We ran DFT (r2SCAN) on orthorhombic La$_5$Sn$_4$ (space group Cmce) and found that its ρ is 6.37 g/cc, its energy above the convex hull of competing phases is 0 meV atom⁻¹, its cohesion energy is 4.56 eV per atom and its total DOS at the Fermi energy is 0.37 per eV per atom.